Simulation summary

otherwise hydrogen-saturated 2×1 silicon (001) surface, band of the antisymmetric deformation of SiH3 bonded to Ge (mixed with the antisymmetric deformation of SiH3 bonded to Si; 2 modes per cell) at the reacting site after the step Si2H6(g) → SiH3* + SiH3* (at neighbouring atoms of two dimers in one row (bare Si and bare Ge)), lateral cell size 2.4 nm² by DFT (PBEsol) (remark: not checked against measurements; the product may have lower forms) -> infrared intensity (per cell, field normal to the surface) 0.4 km/mol
(110)-oriented GaP with a clean surface, etch step (*Cl)(*PCl)GaCl2 → the surface without it + GaCl3(g) (GaCl3 leaving; once the site has reacted with 3 Cl2), lateral cell area of 1.25 nm² by rev-vdW-DF2//r2SCAN+rVV10 (remark: not checked against measurements) -> reaction energy (to the separated products) 1.03 eV
orthorhombic Sb2Se3 in Pnma, Si at the Se position, 4c site, 3-fold coordinated by antimony, average site–Sb distance 2.87 Å by r2SCAN+rVV10 with HSE06 band edges -> zero phonon line (hole capture at charge -2) 0.71 eV, relaxation energy (hole capture at charge -2) 0.29 eV, mean phonon energy (hole capture at charge -2) 12 meV, lower bound on the Huang Rhys factor (hole capture at charge -2) 23.6, classical barrier to nonradiative capture (hole capture at charge -2) 0.16 eV, emission width at 300 K (hole capture at charge -2) 0.29 eV
ScF3 (100) facet at its site of sixfold coordination, ligand transfer F* + SiCl4 → Cl* + SiFCl3, which hands Cl to a top Sc atom (originally bonded to 6 F), lateral cell area of 1.62 nm² by HSE06-D3(BJ)//r2SCAN+rVV10 (remark: not checked against measurements) -> adsorption energy before reaction (negative if bound) -0.68 eV, reaction energy (from the separated reactants to the separated products) -0.39 eV, reaction energy (from the separated reactants to the adsorbed products, before desorption) -1.06 eV, desorption energy of the gaseous product 0.67 eV
RuOF4(ads) → RuOF3(ads) + F(ads) on Ru(0001) at an Al precoverage of 13.8 nm⁻², simulation cell of 1.02 nm² in the surface plane by rev-vdW-DF2 (remark: further bonds break past the saddle) -> Ru-F distance in the transition state (breaking bond) 2.35 Å, magnitude of the transition state's imaginary frequency (rigid slab) 158 cm-1, net Bader charge on the adsorbate in the transition state -4.25 e, zero-point correction to the forward barrier -0.03 eV
a-In–Ga–Zn–O with cation ratio In:Ga:Zn = 2:1:2, O atom (bonded to 2 In and 1 Ga; 3.07 Å from the defect) at an O vacancy with one H 3.5 Å away (charge -1; as H on metal; the missing O was bonded to 2 In and 1 Zn; the metals nearest to the vacant site are In at 1.6 Å, Zn at 1.7 Å, Zn at 1.8 Å, In at 3.6 Å and Zn at 4.0 Å) by LAK on r2SCAN geometries (remark: such values missed their lab check; a learned potential made the glass; metals trap two of the electrons, and in HSE06 such forms are almost never as stable as charge +1) -> quadrupole coupling C_Q of ¹⁷O 3.39 MHz
gaseous BMe2(NEtMe), name: (ethylmethylamino)dimethylborane by binary-encounter-Bethe (BEB) theory on G0W0 levels//ωB97X-D3(BJ) (remark: not checked against measurements) -> electron-impact ionization rate coefficient (Maxwellian electrons, kT = 2 eV) 3.9e-16 m³/s, electron-impact ionization rate coefficient (Maxwellian electrons, kT = 3 eV) 3.4e-15 m³/s, electron-impact ionization rate coefficient (Maxwellian electrons, kT = 5 eV) 2.4e-14 m³/s, electron-impact ionization rate coefficient (Maxwellian electrons, kT = 10 eV) 1.3e-13 m³/s
polar orthorhombic HfO2 doped with 3.12% Ca (cation-site basis) with both compensating (1.56%) and uncompensated (3.12%) vacancies on the O sites, fully relaxed Hf31CaO61 supercell, one special quasi-random structure by r2SCAN+rVV10 -> effective coordination number of Ca 5.9, mean bond length of Ca 2.291 Å, effective coordination number of Hf 6.4, mean bond length of Hf 2.125 Å, effective coordination number of O 3.4, mean bond length of O 2.127 Å
the reaction Ti(CH3)Cl* → Ti(CH3)* + Cl* on Al-terminated Al3Ti(110) precovered with 5.7 Al(CH3) per nm², 1.4 nm² cell by harmonic transition-state theory on optB88-vdW//rev-vdW-DF2 (remark: the same calculation in rev-vdW-DF2 missed its lab check on clean surfaces' barriers; an adsorbed state may be short-lived; the layer has a lower arrangement that the search missed; the barrier may be too high, as the path starts above the reactants' lowest state; the layer rearranges into a higher form than its reference, and a lower one may exist; the search may have missed a lower arrangement of the layer) -> log10 of the backward rate constant in s⁻¹ (300 °C, per site at unit coverages) 6.3
amorphous indium-zinc oxide (1:2 In:Zn), Zn atom (bonded to 4 O; 3.61 Å from the defect) at an O vacancy holding two H (charge +2; as one H on metal and a hydroxyl; the missing O was bonded to 1 In and 3 Zn; nearest metals Zn at 1.9 Å, Zn at 2.0 Å, In at 2.2 Å, Zn at 2.2 Å and Zn at 2.8 Å) by HSE06 on r2SCAN geometries (remark: such values missed their lab check; a learned potential made the glass) -> quadrupole coupling C_Q of ⁶⁷Zn 36.3 MHz
a Si dangling bond (backed by three O) with added H near the interface of SiO2 on Si(001) under 1.5% biaxial tension, 3.6 Å into the amorphous SiO2 from interface 2 by HISS (remark: one site in one model; shallow levels aren't counted; a lower structure may be missing) -> stable charge across the gap of Si 0.00 e
short-circuited Rh(111)/Hf0.5Zr0.5O2(111)/Rh(111) capacitor with the film in the ferroelectric Pca2_1 phase, 6 cation planes thick, ordered alloy, fcc Rh strained to fit the film, abrupt single-domain model, polarization counted from cubic fluorite, with 1/2 F added for each outermost cation at its top interface, at the bottom electrode by r2SCAN+rVV10 (remark: this method missed its lab check; rough, as the potential in the film isn't linear; includes any change in the interface's bonding) -> change in the electron barrier on polarization switching (pointing away from the electrode minus toward it) 0.05 eV, effective screening length 0.007 Å
adsorbed titanium atom on freestanding single-layer WS2 (2H phase) under a biaxial tensile strain of 2% by hybrid DFT (HSE06) (remark: such values missed their lab check) -> transition level above valence band (+2/+1) 0.18 eV, transition level below conduction band (+2/+1) 1.70 eV, transition level relative to the vacuum level (+2/+1) -5.85 eV, transition level above valence band (+1/0) 0.92 eV, transition level below conduction band (+1/0) 0.96 eV, transition level relative to the vacuum level (+1/0) -5.11 eV
Zr on S's site in free-standing monolayer 2H-MoS2 by hybrid DFT (HSE06) (remark: not checked against measurements) -> formation energy when neutral (from hcp Zr and α-S) 2.05 eV
pristine Cu(100), surface Cu atom (bonded to 8 Cu, and to C of the adsorbate; 0.1 Å above the adsorbate-free surface's top heavy atom; one of 3 alike) beside the adsorbed product of the step CoCp(CO)2 → Co(C5H5)(CO)* + CO*, θ = 0.99 nm⁻² by r2SCAN on r2SCAN+rVV10 geometries (remark: the product may have lower forms) -> Bader charge of Cu (ground state) 0.11 e, Bader charge of Cu (with the core hole, counting its charge) 0.56 e, range of the initial-state Cu 2p3/2 shifts over the like atoms (highest less lowest) 0.50 eV
Si2H6* → SiH3SiH2* + H* on Ru/Si-terminated CsCl-type RuSi(110) with 13.4 O/nm² preadsorbed, simulation cell of 0.97 nm² in the surface plane by r2SCAN+rVV10//rev-vdW-DF2 (remark: the same calculation in rev-vdW-DF2 missed its lab check on clean surfaces' barriers; the surface itself rearranges; it may split as it lands; the layer has a lower arrangement that the search missed; the saddle has no imaginary mode on a rigid slab; may include a further rebuilding of the surface; DFT didn't follow the whole path) -> activation barrier from the adsorbed reactant 0.09 eV
Mg3CdTe4 in P-43m, interstitial Pd, an ordered alloy, with the pure elements as reservoirs by hybrid DFT (HSE06) (remark: a lower state may be missing; a hybrid suits this metal reservoir poorly; not checked against measurements) -> formation energy with Fermi level in mid gap 0.19 eV, most stable charge with Fermi level in mid gap 0.00 e, formation energy with Fermi level at valence band top (charge +1) -0.28 eV, formation energy with Fermi level at valence band top (charge 0) 0.19 eV
HfSiO4 (amorphous), reaction Si-O + H2S → Si-SH + H-O of one molecule with one Si-O bond, for cleavage of one typical Si–O bond of length 1.66 Å, Si center bound to 4 O, departing O bound to 1 Si and 2 Hf, angles at O of 100° and 101° to the bond by r2SCAN on r2SCAN+rVV10 geometries (remark: barely checked against measurements; a learned potential made the glass; probably about 0.2 eV too low, to judge by coupled cluster on molecules; the search is unsure in glasses with a metal; leaves out any barrier to the bond's final parting; a higher saddle may lie on the way) -> transition-state energy (relative to the free gas and the empty glass) 2.40 eV, activation barrier (from the molecule's lowest state beside the bond) 1.96 eV
hexagonal GaN, Sc at the Ga position neighboring the F interstitial, charge 0, spin 1/2, about Cs symmetry, nucleus: Sc with 1 F at 1.94 Å and 4 N at 2.04 to 2.46 Å, part of the defect, 3.12 Å from the atom with the most spin by r2SCAN on HSE06 geometries (remark: not checked against measurements; this charge is never the stable one) -> quadrupole coupling eQVzz/h of ⁴⁵Sc -51.3 MHz
amorphous In-Ga-Zn oxide (In:Ga:Zn = 2:3:1), O atom (neighbours Ga at 1.90 Å (which has 6 O), Ga at 1.93 Å (5 O), In at 2.10 Å (6 O)), defect-free, quenched sample 2, 1 eV broadening, energy scale calibrated to ZnO's measured peak by r2SCAN with half a core hole (remark: not checked against measurements; a learned potential made the glass) -> peak cross-section of the O K-edge absorption (1st of 4 peaks) 0.56 Mb, peak cross-section of the O K-edge absorption (2nd of 4 peaks) 1.05 Mb, peak cross-section of the O K-edge absorption (3rd of 4 peaks) 0.99 Mb, peak cross-section of the O K-edge absorption (4th of 4 peaks) 1.20 Mb
clean Si(001)-2×1, strained by −1.5% in its plane, neutral N atom on Si's site, 2.29 nm² cell by r2SCAN+rVV10 (remark: includes a rearrangement of the surface) -> mean length of the N atom's bonds to the host (in the top atomic layer) 1.81 Å, mean length of the N atom's bonds to the host (in the third atomic layer (between the dimer rows)) 1.83 Å, mean length of the N atom's bonds to the host (in the third atomic layer (under a dimer row)) 1.94 Å, mean length of the N atom's bonds to the host (in the fourth atomic layer (between the dimer rows)) 1.83 Å, mean length of the N atom's bonds to the host (in the fourth atomic layer (under a dimer row)) 1.81 Å, mean length of the N atom's bonds to the host (in the sixth atomic layer) 2.00 Å
GeS2 (amorphous), one NH3 molecule, lowest-energy interstitial site of one cell, centre 2.14 Å from the nearest pristine host atom, shortest contact with the host N···Ge 1.99 Å, static configuration by r2SCAN+rVV10 (remark: a learned potential made the glass; bonds of the glass change) -> harmonic wavenumber of the guest with the glass held still (highest mode) 3460 cm-1, harmonic wavenumber of the guest with the glass held still (2nd highest mode) 3250 cm-1, harmonic wavenumber of the guest with the glass held still (3rd highest mode) 3170 cm-1, harmonic wavenumber of the guest with the glass held still (4th highest mode) 1590 cm-1, harmonic wavenumber of the guest with the glass held still (5th highest mode) 1560 cm-1, harmonic wavenumber of the guest with the glass held still (6th highest mode) 1310 cm-1
alpha-Al2O3 in R-3c, C at the O position neighboring Si at the Al position, charge +1, spin 1, about C1 symmetry, nucleus: O with 4 Al at 1.85 to 1.99 Å, 2.66 Å from the atom with the most spin by PBEsol on HSE06 geometries -> isotropic ¹⁷O hyperfine coupling a -7.33 MHz, axial ¹⁷O hyperfine coupling b (A∥ = a + 2b) -4.83 MHz, quadrupole coupling eQVzz/h of ¹⁷O 1.92 MHz, net spin on the atom (in its Voronoi cell) 0.058 electrons
SiGe (F-43m) with V on 1.56% of the Si sites (3.7×10²⁰ cm⁻³), ordered alloy, periodic array of neutral dopants, at the undoped r2SCAN lattice, no spin-orbit coupling by DFT (r2SCAN) (remark: the same calculation in HSE06 missed its lab check) -> computed change in the band gap on doping (between the host-like band edges) 0.053 eV
beta-Ga2O3 in C2/m, Ca on Ga's site next to Ge on Ga's site, charge +1, spin 1/2, on the Ga site with 4 O at a mean 1.84 Å and the Ga site with 6 O at a mean 2.00 Å, about C1 symmetry, nucleus: O with 2 Ga at 1.91 to 2.07 Å and 1 Ca at 2.31 Å, with the most spin by hybrid DFT (HSE06) -> isotropic ¹⁷O hyperfine coupling a -53.9 MHz, axial ¹⁷O hyperfine coupling b (A∥ = a + 2b) -127 MHz, quadrupole coupling eQVzz/h of ¹⁷O -14.3 MHz, field-gradient asymmetry η 0.57, net spin on the atom (in its Voronoi cell) 0.856 electrons, net s spin on the atom (in its PAW sphere) 0.013 electrons
the reaction CH3CH2OH* → CH3CHOH* + H* on Mo(110) precovered with 2.9 (CH3)3CN per nm², 1.75 nm² cell by harmonic transition-state theory on r2SCAN+rVV10//rev-vdW-DF2 (remark: the same calculation in rev-vdW-DF2 missed its lab check on clean surfaces' barriers; any barrier to entering the layer is left out) -> log10 of the reaction probability per collision from the gas (300 °C, if the layer doesn't block it) -3.7
gas-phase ligand exchange Hf(N(CH3)2)3Cp + AlCl3 → Hf(N(CH3)2)3Cl + AlCpCl2 by transition-state theory with Eckart tunneling on PW6B95-D3(BJ)//ωB97X-D3(BJ) (remark: not checked against measurements; overstated, as the saddle lies below the reactants; the pair may be trapped as a complex) -> log10 of the rate constant in cm³ molecule⁻¹ s⁻¹ (100 °C, high-pressure limit) -10.1, log10 of the rate constant in cm³ molecule⁻¹ s⁻¹ (200 °C, high-pressure limit) -10.1, log10 of the rate constant in cm³ molecule⁻¹ s⁻¹ (300 °C, high-pressure limit) -10.9, log10 of the rate constant in cm³ molecule⁻¹ s⁻¹ (400 °C, high-pressure limit) -11.8
IrO2(101)/PbZr0.5Ti0.5O3(001)/IrO2(101) capacitor (P4mm film, O-terminated electrodes) under short-circuit conditions, 11 cation planes thick, ending in (Zr,Ti)O2, ordered alloy, rutile IrO2 strained to fit the film, abrupt single-domain model by spin-polarized r2SCAN+rVV10 on geometries relaxed without spin (remark: the same calculation in HSE06 missed its lab check; the electrode is strained by up to 5.9%; an electrode reconstructed) -> electron barrier (interface that the polarization points away from) 2.00 eV, electron barrier (interface that the polarization points toward) 0.86 eV, hole barrier (interface that the polarization points away from) 0.80 eV, hole barrier (interface that the polarization points toward) 1.94 eV
amorphous In-Ga-Zn oxide (In:Ga:Zn = 1:4:1), H atom (of a hydroxyl; nearest O at 0.990 and 1.65 Å; its O has Ga at 1.97 Å (which has 5 O), Ga at 2.08 Å (5 O), Ga at 2.11 Å (5 O)) at interstitial H (charge -1; as a hydroxyl; nearest metals Ga at 2.3 Å, Ga at 2.5 Å, Ga at 2.5 Å, Ga at 2.6 Å and Ga at 2.7 Å) by DFT (r2SCAN) (remark: such values missed their lab check, which had only other elements; a learned potential made the glass; it may ionize in a larger cell; metals trap two of the electrons, and in HSE06 such forms are almost never as stable as charge +1) -> quadrupole coupling C_Q of ²H 0.207 MHz, field-gradient asymmetry η 0.09
aqueous conversion of [Ru(C2H5O7P2)(OH)(H2O)2] (octahedral, triplet, ligand bound by 1 alcohol O and 2 phosphoryl O, protonated at phosphoryl O ×2) to [Ru(C2H6O7P2)(OH)2(H2O)2] (octahedral, triplet, ligand bound by 2 phosphoryl O, protonated at alcohol O and phosphoryl O ×2), balanced by liquid water; ligand, in any protonation state: 1-hydroxyethane-1,1-diphosphonate by ωB97M-V/SMD//B3LYP-D4 with 12 explicit outer waters and a learned potential's vibrations (remark: not checked against measurements; unsure by about 10 kJ/mol) -> standard Gibbs energy change at 25 °C 27.0 kJ/mol
zinc-blende GaAs in F-43m, N at the As position neighboring Se at the As position, charge 0, spin 1/2, about Cs symmetry, nucleus: As with 4 Ga at 2.44 to 2.50 Å, 2.5 Å from the atom with the most spin, mean of 2 alike by DD-PBE0 on HSE06 geometries (remark: this charge is never the stable one; the cell is far too small for this state; rough, as it's sensitive to the k-mesh; the isotropic part lacks core polarization) -> isotropic ⁷⁵As hyperfine coupling a 157 MHz, axial ⁷⁵As hyperfine coupling b (A∥ = a + 2b) 6.02 MHz
a-In–Ga–Zn–O with cation ratio In:Ga:Zn = 1:3:2, O atom (bonded to 3 Ga; 3.88 Å from the defect) at interstitial H (charge +1; as a hydroxyl; nearest metals Zn at 2.3 Å, Ga at 2.3 Å, Zn at 2.8 Å, Ga at 2.9 Å and Ga at 3.0 Å) by LAK on r2SCAN geometries (remark: such values missed their lab check; a learned potential made the glass; includes a lasting rearrangement of the glass) -> quadrupole coupling C_Q of ¹⁷O 4.25 MHz